Calculated properties

B2Al4NAs5 in P3m1 / DFT-PBEsol / ρ 3.906 g/cm³ / ⟨d_NN⟩ 2.171 angstrom / lattice constant a 3.709 angstrom / cell parameter along the c axis 18.49 angstrom / avg. NN distance at the B site (4 neighbors) 2.173 angstrom
RuPt₂NiSi₂ in R3̄m, P = 10 GPa / DFT (LDA) / ρ 13.31 g/cm³ / ⟨d_NN⟩ 2.437 angstrom / min. Ni–1NN distance 2.328 angstrom / largest Ni–ligand distance in the first coordination shell 2.328 angstrom / ΔV/V_0 -11.82 %
Hg₂PCl in R3m / DFT-PBE / ρ 6.447 g/cm³ / ⟨d_NN⟩ 2.576 angstrom / lattice constant a 4.368 angstrom / cell parameter along the c axis 21.87 angstrom / avg. NN distance at the P site (4 neighbors) 2.512 angstrom
FeNbTe₄ in P2/m / rev-vdW-DF2 / ρ 7.171 g/cm³ / ⟨d_NN⟩ 2.649 angstrom / lattice constant a 6.159 angstrom / lattice constant b 3.656 angstrom / cell parameter along the c axis 6.779 angstrom / lattice angle β of the conventional cell 90.59 °